r2SCAN with HSE06 band edges run on w-boron nitride (P63mc), V_B, growth conditions most conducive to defect formation finished: E_form at the VBM (q = +3) = 5.05 eV, E_form at the VBM (q = -2) = 11.18 eV, E_form at the VBM (q = -3) = 14.88 eV